First-principles data

| compound | case | theory | remark | ¹⁷O QCC (C_Q) [MHz] |
|---|---|---|---|---|
| amorphous InGaZnO4 with a low mass density of 5.24 g cm⁻³ | O atom (bonded to 4 In; 3.52 Å from the defect) at interstitial H (charge +1; as a hydroxyl; nearest metals Zn at 2.4 Å, Zn at 2.4 Å, In at 2.7 Å, In at 2.7 Å and In at 2.7 Å) | HSE06 on r²SCAN geometries | such values missed their lab check; a learned potential made the glass; the sign means little, as η is near 1 | 1.69 |